Calculated properties

Crystal; Space group; Theory; min. optical phonon freq. at Γ (imag. as negative) [1/cm]
Mo3Ta; Fm-3m; rev-vdW-DF2; 188.7